{"compound": "1T-chromium disulfide", "system": "+0.8% equibiaxial strain in (0001)", "method": "rev-vdW-DF2", "volume [Å³/atom]": 17}
{"compound": "Hf3ZrO8", "space_group": "C222", "method": "rSCAN", "remark": "doubtful", "hole mass (harmonic mean over directions) [m_e]": 1.923}
{"compound": "InAlP2", "space_group": "P-4m2", "system": "-1.5% biaxial strain in the (001) plane, other dimensions held", "method": "DFT-PBEsol", "remark": "without LO-TO splitting", "highest zone-center phonon frequency [cm-1]": 432}
{"compound": "barium iron niobate (Ba2FeNbO6)", "space_group": "P4/mmm", "system": "-2% equibiaxial strain in (110)", "method": "AM05", "remark": "not the ground state", "volume [Å³/atom]": 13}
{"compound": "AlScZnS4", "space_group": "R3m", "system": "at p = 4 GPa", "method": "DFT-PBEsol", "volume [Å³/atom]": 19}
{"compound": "orthorhombic silicon diselenide", "space_group": "Ibam", "method": "GW (G0W0 from PBE)", "computed band gap [eV]": 2.9, "experiment": "SiSe2 (phase not stated): band gap = 2.4 eV"}
{"compound": "ScIrSi3", "space_group": "I4mm", "method": "DFT-PBEsol", "formation energy [eV/atom]": -0.7}
{"compound": "In5P3Sb2", "space_group": "Cm", "method": "MACE-MPA-0 (machine-learned potential)", "volume [Å³/atom]": 30}
{"compound": "PtRuMn6N2", "space_group": "P4/mmm", "method": "DFT-PBE", "remark": "doubtful", "lattice constant a [Å]": 3.882, "lattice constant c [Å]": 7.754, "density [g/cm³]": 9.292, "mean distance to the nearest neighbour [Å]": 2.091}
{"compound": "CdCl2-type nickel chloride", "system": "ε_biax = +2% in the (0001) plane, all other strains zero", "method": "rev-vdW-DF2", "mean distance to the nearest neighbour [Å]": 2.404, "shortest distance from Ni to its first shell of neighbours [Å]": 2.404, "longest distance from Ni to its first shell of neighbours [Å]": 2.404}
{"compound": "InGaN2", "space_group": "P3m1", "method": "DFT-PBEsol", "mean electron effective mass [m_e]": 0.05}
{"compound": "Hg2PbSSe2", "space_group": "P-3m1", "method": "DFT-PBE", "volume [Å³/atom]": 25}
{"compound": "TaVCSi", "space_group": "R3m", "method": "MS2", "density of states within about 0.2 eV of the Fermi level [states/eV per atom]": 0.881, "mean Fermi velocity [10⁵ m/s]": 3.525}
{"compound": "AuInS3", "space_group": "Cc", "system": "-0.75% equibiaxial strain in (001)", "method": "DFT-PBEsol", "mean electron effective mass [m_e]": 0.69}
{"compound": "TaReB4", "space_group": "P-6m2", "method": "DFT-PBE", "formation energy [eV/atom]": -0.4}
{"compound": "FeHfSe", "space_group": "F-43m", "system": "uniaxial [111] strain of +1.2%", "method": "PET-OMAD-S (machine-learned potential)", "volume [Å³/atom]": 16}
{"compound": "GaS", "system": "sheet, +1% uniaxial strain in its plane, at right angles to a shortest lattice vector, other dimensions held", "method": "DFT (r2SCAN)", "electron affinity [eV]": 3.8}
{"compound": "Al2Ga3P5", "space_group": "Cm", "system": "uniaxial [100] strain of -3%", "method": "HSE06@PBE", "computed smallest direct gap [eV]": 2.867}
{"compound": "HfCe2O6", "space_group": "P-3m1", "method": "DFT-PBEsol", "remark": "doubtful", "shortest distance from Hf to another atom [Å]": 2.113}
{"compound": "K2PtC2", "space_group": "P-3m1", "method": "DFT (r2SCAN)", "remark": "doubtful", "hole mass (harmonic mean over directions) [m_e]": 0.468}
{"compound": "rutile tin dioxide", "system": "at p = 5 GPa", "method": "DFT-PBE", "bulk modulus [GPa]": 198, "experiment": "SnO2 (rutile, P42/mnm) at ambient pressure: bulk modulus = 212.31 GPa (298 K, adiabatic, Hill average from single-crystal constants, ultrasonic pulse)"}
{"compound": "AlScO3", "space_group": "P3m1", "method": "PBE+D3(BJ)", "static dielectric constant": 12}
{"compound": "Ga4InP5", "space_group": "Imm2", "system": "uniaxial [100] strain of +1.5%", "method": "DFT-PBE", "volume [Å³/atom]": 22}
{"compound": "Zn3MgO4", "space_group": "Amm2", "system": "uniaxial [010] strain of -3%", "method": "DFT-PBE", "energy relative to the unstrained cell [meV/atom]": 4.255, "uniaxial stress, positive in tension [GPa]": -3.208}